RPBE//rev-vdW-DF2 run on Si2Cl6 adsorbed on a silicon-terminated Mo3Si(110) slab precovered with 7.4 chlorine atoms per nm², 1.35 nm² cell (remark: the same calculation in rev-vdW-DF2 missed its lab check on clean surfaces; it binds differently on the clean surface) finished: change in adsorbate binding energy from the clean surface (positive = weakened, negative = strengthened) = -0.60 eV
optB88-vdW//rev-vdW-DF2 run on HCHO adsorbed on the Rh(111) surface with 1.9 preadsorbed EtCp ligands per nm², 1.57 nm² cell (remark: the same calculation in rev-vdW-DF2 missed its lab check on clean surfaces; the clean surface's cell may differ in width) finished: change in adsorbate binding energy from the clean surface (positive = weakened, negative = strengthened) = 0.07 eV
optB88-vdW//rev-vdW-DF2 run on IrCl3 adsorbed on C2H5-precovered Ir(111) with 4.8 C2H5 per nm², 1.03 nm² cell (remark: the same calculation in rev-vdW-DF2 missed its lab check on clean surfaces; it may split as it lands) finished: change in adsorbate binding energy from the clean surface (positive = weakened, negative = strengthened) = 1.05 eV
RPBE//rev-vdW-DF2 run on adsorbed (CH3)2NNH2 on chd-precovered (1.9 nm⁻²) Ru(0001), 1.59 nm² cell, chd: 1,3-cyclohexadiene (remark: the same calculation in rev-vdW-DF2 missed its lab check on clean surfaces; the clean surface's cell may differ in width) finished: change in adsorbate binding energy from the clean surface (positive = weakened, negative = strengthened) = 0.66 eV
RPBE//rev-vdW-DF2 run on H2 adsorbed on Mo(321) in the presence of 1.8 preadsorbed ethylbenzene molecules per nm², 1.67 nm² cell, PhEt: ethylbenzene (remark: the same calculation in rev-vdW-DF2 missed its lab check on clean surfaces; it may split as it lands; the clean surface's cell may differ in width) finished: change in adsorbate binding energy from the clean surface (positive = weakened, negative = strengthened) = 0.27 eV